Formula & Symmetry & Method & Compression modulus [GPa] \\
\hline
ordered AlAs0.5Sb0.5 & R3m & PBEsol & 61 \\